crystal & symmetry & system & functional & average linear CTE (300–1000 K, MD with a DFT-corrected MLIP) [ppm/°C] \\
\hline
Zr7GdO15F & No. 1 & temperature: 1000 & PET-OMat corrected by r2SCAN, by classical dynamics & 10.5 \\
Zn3Zr & No. 194 & temperature: 1000 & PET-MAD corrected by r2SCAN, by classical dynamics & 16.2 \\